Computed values

crystal & case & method & remark & result \\
\hline
clean Si(001)-2×1 with one Ge atom just underneath the site & reaction SiH3CH3(g) → SiH2CH3* + H* (dissociative adsorption) at the two atoms of one dimer (bare Si and bare Si), A = 2.36 nm² per surface cell & r2SCAN+rVV10 & not checked against measurements & reactant adsorption energy (negative if bound) -0.62 eV; energy of reaction, from isolated reactants to product -2.36 eV \\
a-SiO2/a-InGaZnO4 interface with a nearby oxygen vacancy & 1.6 Å from interface 1 on the amorphous SiO2 side & TASK & one site in one model; the same calculation in HSE06 missed its lab check & +2/0 CTL referenced to the VBM of amorphous InGaZnO4 2.11 eV \\